Simulation summary

r²SCAN molecular dynamics predicts that the recoil ejection of SiHCl from the surface of Si(100)-(2×1), with one H on each dimer atom, then modified (added HCl: 2.5 per nm²) (kick along the outward normal to the group SiHCl as a whole, which has 2 Si-Si bonds to the surface and whose Si lies 3.12 Å below the highest atom, 1.18 nm² cell at 0 K, one trajectory after a recoil of 7.115 eV) has a rise of the SiHCl (at 12.81 fs) of 0.570 Å, a rise of the SiHCl (at 25.02 fs) of 1.06 Å, a rise of the SiHCl (at 40.3 fs) of 1.55 Å, a rise of the SiHCl (at 60.1 fs) of 2.00 Å, a rise of the SiHCl (at 97.5 fs) of 2.51 Å and a rise of the SiHCl (at 143.7 fs) of 3.01 Å.